Simulation summary

TASK gives a vacant Si site near the interface of SiO₂ on 4H-SiC(1-100) (5.6 Å into the 4H-SiC from interface 2, at a site bonded to 4 C) (remark: one site in one model; a metastable level in HSE06; the defect moves or rebonds away from this site; the same calculation in HSE06 missed its lab check) a defect level (+1/0) above E_V of 4H-SiC of 1.87 eV and a defect level (0/-1) above E_V of 4H-SiC of 0.89 eV.